At the DFT-r2SCAN level, Ge and Ni on each other's sites in Ni7Ge (space group Fm-3m) (charge: 0) shows a swap energy ΔE_swap for two nearby atoms of 0.36 eV.

At the r2SCAN+rVV10 level, the Bi_Sr + Sr_Bi antisite pair in Sr5Bi2O2 (space group P4/mmm) (charge: 0) shows a swap energy ΔE_swap for two nearby atoms of 6.82 eV.

According to DFT-r2SCAN, Bi and Rh on each other's sites in Rh3Bi2Se2 (space group C2/m) (charge: 0) (remark: ends as another defect, in which an exchanged atom lies far from the site that it was given) has a swap energy ΔE_swap for two nearby atoms of 2.91 eV.

At the DFT-r2SCAN level, the Ca_Si + Si_Ca antisite pair in gamma-C2S (charge: 0) shows a swap energy ΔE_swap for two nearby atoms of 4.57 eV.

According to DFT-r2SCAN, the Cu_Mn + Mn_Cu antisite pair in MnCu7 (space group Fm-3m) (charge: 0) has a swap energy ΔE_swap for two nearby atoms of -0.23 eV.

According to DFT-r2SCAN, the Ga_Zr + Zr_Ga antisite pair in D023-ZrGa3 (space group I4/mmm) (charge: 0) has a swap energy ΔE_swap for two nearby atoms of 2.39 eV.

At the DFT-r2SCAN level, P and Sn on each other's sites in SnP (space group I4mm) (charge: 0) shows a swap energy ΔE_swap for two nearby atoms of 1.12 eV.

According to DFT-r2SCAN, Ba and Ru on each other's sites in Ba4Ru3O10 (space group Cmce) (charge: 0) (remark: ends as another defect, in which an exchanged atom lies far from the site that it was given) has a swap energy ΔE_swap for two nearby atoms of 4.99 eV.

At the DFT-r2SCAN level, the In–V antisite pair in monoclinic indium vanadate (space group C2/m) (charge: 0) shows a swap energy ΔE_swap for two nearby atoms of 2.85 eV.

At the DFT-r2SCAN level, the In_Pt + Pt_In antisite pair in Pt2In3 (space group P-3m1) (charge: 0) shows a swap energy ΔE_swap for two nearby atoms of 2.43 eV.

At the DFT-r2SCAN level, the In_S + S_In antisite pair in indium(III) sulfide (space group I41/amd) (charge: 0) (remark: ends as another defect, in which an exchanged atom lies far from the site that it was given) shows a swap energy ΔE_swap for two nearby atoms of 3.55 eV.

According to DFT-r2SCAN, Ca and Zn on each other's sites in Ca2ZnAsP (space group Cmc21) (charge: 0) has a swap energy ΔE_swap for two nearby atoms of 2.50 eV.

At the DFT-r2SCAN level, Ge and Si on each other's sites in Hg2GeSiP4 (space group I-4) (charge: 0) shows a swap energy ΔE_swap for two nearby atoms of 0.03 eV.

According to DFT-r2SCAN, Bi and Ta on each other's sites in BiTa3O9 (space group P21/m) (charge: 0) has a swap energy ΔE_swap for two nearby atoms of 3.68 eV.

At the DFT-r2SCAN level, the C_Ta + Ta_C antisite pair in tantalum hemicarbide (space group Pnnm) (charge: 0) (remark: ends as another defect, in which an exchanged atom lies far from the site that it was given) shows a swap energy ΔE_swap for two nearby atoms of 14.77 eV.

According to DFT-r2SCAN, the Si_Zn + Zn_Si antisite pair in zinc fluorosilicate (space group P-31c) (charge: 0) has a swap energy ΔE_swap for two nearby atoms of 3.91 eV.